First-principles data

Crystal  Symmetry  Case  Method  Remark  Result
LiYS₂ (lithium yttrium sulfide)  R-3m  (11-20) facet, 5.8-Å-thick slab  HSE06@PBE  -  conduction band minimum below the vacuum level 2.63 eV
BiRuO₃ (bismuth ruthenium oxide)  R3c  Sn(Bi), substitution level 1/6  DFT-PBEsol  -  a 5.724 angstrom; c lattice constant 12.30 angstrom; mean dopant-site bond length (CN = 6) 2.289 angstrom; relative variation of the volume per atom -1.299 %
CdSn₂SeTe₂  P2₁/m  (010) facet, 6.6-Å-thick slab  DFT (LDA)  -  valence band maximum below the vacuum level 5.12 eV
rhombohedral CrBr₃  -  sheet, 1-layer slab  DFT (LDA)  -  conduction band minimum below the vacuum level 4.57 eV
SiGeO₄  Cmmm  (010) facet, 6.2-Å-thick slab  DFT-PBE  -  conduction band minimum below the vacuum level 5.66 eV
1T-SnSe2  P-3m1  sheet, 4 layers  PBEsol+D3(BJ)  -  valence band maximum below the vacuum level 5.63 eV
In₄AsP₃  P-43m  neutral V(P), relative to the pure elements, supercell of 32 atoms  PET-OMat-S+D3(BJ) (machine-learned potential)  -  formation energy E_f 2.14 eV
CsKH2F4  I422  -  DFT-PBEsol  -  density ρ 3.230 g/cc; nearest-neighbor distance averaged over all atoms 1.596 angstrom; a 5.925 angstrom; c lattice constant 7.322 angstrom; average distance from Cs to its 8 nearest neighbors 2.939 angstrom; average distance from K to its 8 nearest neighbors 2.939 angstrom
TlGaTeS  R3m  sheet, 2 layers  r2SCAN+SOC  doubtful: it includes the strain energy of another functional's geometry  cleaving energy 0.03 J m-2
GeSe₂  I-42d  (110) facet, 10.7-Å-thick slab  DFT (LDA)  -  valence band maximum below the vacuum level 6.30 eV
CuSrBaO₂Br  R3m  (11-20) facet, 4.1-Å-thick slab  DFT-HSE06  -  valence band maximum below the vacuum level 4.16 eV
Hf2ZrTi2N5  I4/mmm  O substituting for N (next to 4 Hf, 1 Ti and 1 Zr), 10% O  DFT-PBE  -  a 3.148 angstrom; c lattice constant 22.30 angstrom; mean dopant-site bond length (CN = 6) 2.266 angstrom; relative variation of the volume per atom -0.009 %